DFT results

When the band of the rock of CH3 bonded to C (the 2nd highest in wavenumber of 5 such; 2 modes per cell) at the reacting site after the step O-HfCl3* + tBuOH → O-HfCl2(OtBu)* + HCl (earlier: HfCl4 binds at O-H and loses Cl as HCl) on (101)-oriented alpha-cristobalite SiO2 with 4.9 Q3 Si-OH surface sites per nm² (1.6 nm² cell) is calculated with r²SCAN+rVV10 (remark: the product may have lower forms), the contrib. of named motion to band is 70 %.